Formula	Symmetry	System	Method	Remark	E_surf [J m-2]
CdCuP	F-43m	(211)-oriented surface	DFT-r2SCAN	perhaps lowered by a distortion	0.4
CaP2	Pna2_1	(100)-oriented surface	DFT-r2SCAN	-	0.3
Ta7HoO19	P-6c2	(10-12)-oriented surface	DFT-r2SCAN	-	1.3
ScAsTe	Pnma	(102)-oriented surface	r2SCAN+rVV10	may be polar	0.8
LiSb3O4Cl2	Amm2	(001)-oriented surface	DFT-r2SCAN	-	0.3
MnCu4Sn	F-43m	(211) surface	DFT-r2SCAN	-	1.4
FeMn7	Fm-3m	(331)-oriented surface	DFT-r2SCAN	-	1.9
Rb2Te2	Pbam	(021)-oriented surface	r2SCAN+rVV10	-	0.3
In2Te2Se	Cc	(010) surface	r2SCAN+rVV10	-	0.4
MgTi2O4	R3m	(11-20) surface	DFT-r2SCAN	-	1.6
SrCd(CO3)2	R-3	(10-14) surface	DFT-r2SCAN	-	0.4
Co5SiB2	I4/mcm	(105)-oriented surface	DFT-r2SCAN	-	2.5
Sn5S6	C2/m	(33-1) surface	r2SCAN+rVV10	-	0.3
Au3Pd7	C2/m	(11-2)-oriented surface	DFT-r2SCAN	-	1.4
FeBa3SbO7	Cmcm	(010)-oriented surface	r2SCAN+U	-	0.5
MnCd2Te3	I-4m2	(001)-oriented surface	DFT-r2SCAN	-	0.4